DFT results

We ran HSE06 on Be4GeS6 (I-42d) and found that its magnetization M is 0.00 μ_B/atom.
When MgLa₂GeO₆ (R3̄, no. 148) is calculated with r2SCAN, the magnetization M is 0.00 μ_B/atom.
When Al₂Ti₆C₅ (R3̄m, no. 166) is calculated with r2SCAN, the magnetization M is 0.00 μ_B/atom.
We ran r2SCAN on W3MoGe (P4/nmm) and found that its magnetization M is 0.00 μ_B/atom.
We ran r2SCAN on Zr₂Ba₂O₅ (P4/mmm, no. 123) and found that its magnetization M is 0.00 μ_B/atom.
Experiment gives FeSi (phase not stated) a saturation moment per atom of 0.1 μB (5 K, disordered alloy, per Fe atom, magnetisation measurements). When FeSi (Pm-3m) is calculated with PBEsol, the magnetization M is 0.00 μ_B/atom.
We ran r2SCAN+rVV10 on caesium uranate (Cmmm, no. 65) and found that its magnetization M is 0.00 μ_B/atom.
When Ti₁₃Si₃B₂₀ (P6̄m2, no. 187) is calculated with r2SCAN, the magnetization M is 0.00 μ_B/atom.
We ran r2SCAN+U on CrInTeO₆ (P3̄1c, no. 163) and found that its magnetization M is 0.00 μ_B/atom.
We ran r2SCAN+rVV10 on skutterudite Ir₂Sn₃Te₃ and found that its magnetization M is 0.00 μ_B/atom.
We ran r2SCAN on K₂Zn(SO₄)₂·6H₂O Tutton salt and found that its magnetization M is 0.00 μ_B/atom.
When HfAsN (Cmcm, no. 63) is calculated with r2SCAN, the magnetization M is 0.00 μ_B/atom.
We ran PBEsol on Cu₄CaSr (Imm2, no. 44) and found that its magnetization M is 0.00 μ_B/atom.
We ran r2SCAN+rVV10 on Ta₃SeI₄Br₃ (P6₃mc, no. 186) and found that its magnetization M is 0.00 μ_B/atom.
We ran r2SCAN on AlGaAc₂O₆ (Fm3̄m, no. 225) and found that its magnetization M is 0.00 μ_B/atom.
When Sn₂IrY (Cmcm, no. 63) is calculated with rev-vdW-DF2, the magnetization M is 0.00 μ_B/atom.